{"formula": "LaZnF5", "sg": "C2/c, #15", "case": "neutral point defect Cu(i), 28-site supercell, all Δμ = 0 relative to the elemental phases", "xc": "vdW-DF-cx", "remark": "doubtful: it includes the strain energy of another functional's geometry", "ΔE_f [eV]": 3.21}
{"formula": "In2GaAlN4", "sg": "Amm2, #38", "case": "neutral point defect Vac(In), 32-site supercell, all Δμ = 0 relative to the elemental phases", "xc": "PET-OMat-S (machine-learned potential)", "ΔE_f [eV]": 5.52}
{"formula": "Ba4SbBr5(110) surface", "sg": "C2/m, #12", "case": "4.7 Å slab", "xc": "DFT-PBEsol", "electron affinity [eV]": 2.94}
{"formula": "Ti6GaSn2", "sg": "P31m, #157", "case": "neutral point defect Ga(Sn), 27 atoms/cell", "xc": "SCAN+rVV10", "electronic DOS in a window of about ±0.4 eV centered on the Fermi energy [states/eV per atom]": 0.925}
{"formula": "InGa2AlP4", "sg": "Pm, #6", "case": "point defect Hg(In), 1-in-4 replacement", "xc": "DFT-r2SCAN", "substitution energy [eV]": 1.79}
{"formula": "HfRhP", "sg": "P31m, #157", "case": "neutral point defect Hf(Rh), 27 atoms/cell", "xc": "DFT-r2SCAN", "electronic DOS in a window of about ±0.4 eV centered on the Fermi energy [states/eV per atom]": 0.440}
{"formula": "wurtzite GaN", "sg": "P63mc, #186", "case": "point defect Hf(Ga), 1-in-18 replacement", "xc": "DFT-PBEsol", "remark": "doubtful", "extinction coefficient at 193 nm": 1.639}
{"formula": "L10 VRh(101) surface", "case": "10.8 Å slab", "xc": "DFT-HSE06", "theoretical E_gap [eV]": 0.00}
{"formula": "Pt10NiPd", "sg": "Cm, #8", "xc": "DFT-PBEsol", "formation energy from the elements [eV per atom]": 0.04}
{"formula": "MgTiAu4", "sg": "P4/mmm, #123", "xc": "SevenNet-l3i5 (machine-learned potential)", "formation energy from the elements [eV per atom]": -0.47}
{"formula": "MgZn2S2Se(100) surface", "sg": "Imm2, #44", "case": "7.8 Å slab", "xc": "rev-vdW-DF2", "remark": "doubtful: it includes the strain energy of another functional's geometry", "surface energy γ [J/m2]": 0.55}
{"formula": "ZnSe(11-20) surface", "sg": "R3m, #160", "case": "8.0 Å slab", "xc": "DFT (LDA)", "remark": "doubtful: it includes the strain energy of another functional's geometry", "surface energy γ [J/m2]": 0.47, "measured": "ZnSe (F-43m): surface energy = 0.6 J/m² ((110) face, fracture energy, fracture experiments)"}
{"formula": "NbAu", "sg": "Cmme", "xc": "DFT-r2SCAN", "electronic DOS in a window of about ±0.4 eV centered on the Fermi energy [states/eV per atom]": 0.609}
{"formula": "RhPt2Zn4", "sg": "I4/mmm, #139", "case": "point defect Al(Zn), 6.25% Al-doped", "xc": "DFT-r2SCAN", "electronic DOS in a window of about ±0.4 eV centered on the Fermi energy [states/eV per atom]": 0.278}
{"formula": "MoSi2-type Ti2Pd", "case": "point defect Bi(Ti), 5.56% Bi-doped", "xc": "SCAN+rVV10", "electronic DOS in a window of about ±0.4 eV centered on the Fermi energy [states/eV per atom]": 0.770}
{"formula": "Cs2NaCrF6", "sg": "Fm-3m, #225", "case": "neutral point defect Vac(Cs), 40 atoms/cell", "xc": "DFT-r2SCAN", "mean outward NN displacement Δr around the defect [angstrom]": 0.032, "max. displacement of host atoms [angstrom]": 0.201}
{"formula": "SrYO", "sg": "C2/m, #12", "xc": "MACE-MPA-0 (machine-learned potential)", "frequency of the lowest Γ-point optical mode (negative values denote imaginary frequencies) [cm^-1]": -34.57}
{"formula": "RhPdO2(10-10) surface", "sg": "R-3m, #166", "case": "5.2 Å slab", "xc": "HISS", "E_vac − E_F [eV]": 5.30}
{"formula": "T′-La2CuO4", "sg": "I4/mmm, #139", "case": "point defect Na(La), 1-in-10 replacement", "xc": "DFT-PBEsol", "electronic DOS in a window of about ±0.4 eV centered on the Fermi energy [states/eV per atom]": 0.702}
{"formula": "Mg2Y2Cu(100) surface", "sg": "Ibam, #72", "case": "12.7 Å slab", "xc": "HSE12", "remark": "doubtful: it includes the strain energy of another functional's geometry", "surface energy γ [J/m2]": 1.19}
{"formula": "SrHSBr", "sg": "P63mc", "case": "(11-20) surface, 11.7 Å film", "xc": "DFT-PBEsol", "theoretical E_gap [eV]": 3.65}
{"formula": "SrCo2Sb2(101) surface", "sg": "I4/mmm, #139", "case": "4.0 Å slab", "xc": "HISS", "remark": "doubtful", "net magnetization [μB per atom]": 0.80}
{"formula": "Pb2SeTe", "sg": "Pm, #6", "case": "point defect Sb(Te) (site 3 of 3), 1-in-6 replacement", "xc": "r²SCAN+rVV10", "substitution energy [eV]": 1.30}
{"formula": "Hf3ZrC2Sn2", "sg": "P3m1, #156", "xc": "PET-MAD-S 1.6 (machine-learned potential)", "C44 [GPa]": 95.81, "ν_H": 0.205, "longitudinal sound velocity v_l (polycrystalline) [km/s]": 4.703, "polycrystalline transverse sound velocity [km/s]": 2.865, "Debye temperature from elastic constants [K]": 362.6}